Crystal	Space group	System	observed	Method	Remark	Result
Na2AuAs	Cmcm	-	-	optB88-vdW	-	cell volume per atom 22.8 Å^3/atom
rock-salt CsCl	Fm-3m	(110) surface, 7.5 Å film	CsCl (Pm-3m): ionisation energy = 7.71 eV (photoelectric threshold)	GGA-PBE	-	ionisation energy 5.30 eV
ordered In0.5Al0.5P0.5Sb0.5	No. 156	neutral In antisite on the Al site, cell size N_atoms = 36	-	GGA-PBEsol	-	average nearest-neighbor outward relaxation at the defect site 0.125 Å; greatest distance moved by any host atom 0.129 Å
SnS2	-	P dopant on a S site in a sheet, site fraction 1/24	-	HSE	doubtful	electron affinity (EA) 5.77 eV
ordered In0.5Al0.5Sb	No. 160	(11-20) face, t_film = 6.8 Å	-	HSE06@PBE	-	theoretical E_g 0.64 eV
SnGe2Se3	P3m1	(11-20) surface, 6.0 Å film	-	HSE	-	ionisation energy 4.75 eV
ScNbO4	Cmc21	-	-	GGA-PBE	doubtful	direction-averaged hole mass m_h (harmonic mean) 1.710 m_0
ordered AlTe0.5Se0.5	No. 160	2D sheet, layer number N = 1	-	MACE-MPA-0+D3(BJ) (machine-learned potential)	-	E_f -0.40 eV per atom
Bi6Te6Se2S	-	2D sheet	-	GGA-PBEsol	-	theoretical E_g 0.84 eV
ordered TiSi0.5Ge0.5	No. 12	(1 0 0) face, t_film = 4.4 Å	-	GGA-PBE	-	surface formation energy 0.93 J/m^2
BaCd2Sb2	-	(10-11) film, about 7 Å thick (on the ordered crystal's own axes)	-	GGA-PBEsol	-	electron affinity (EA) 3.20 eV
TaWSe4	No. 187	-	-	PBE+D3(BJ)	-	unit cell dimension a 3.364 Å; cell parameter along the c axis 12.54 Å